Q: What does HSE06 give for a Cl dopant on a S site (Cl(S)) in CuHfNS (R-3m, No. 166) (1-in-8 replacement)?
A: The computed maximum gap around the Fermi energy is 1.526 eV and the computed occupied-unoccupied gap is 0.000 eV.

Experiment gives MnSe (NaCl type, Fm-3m) a band gap of 2.5 eV.
Q: What does HSE06 give for MnSe (I-4m2)?
A: The computed maximum gap around the Fermi energy is 3.073 eV, the computed occupied-unoccupied gap is 3.073 eV and the largest local magnetic moment (spin contribution) is 4.398 Bohr magnetons.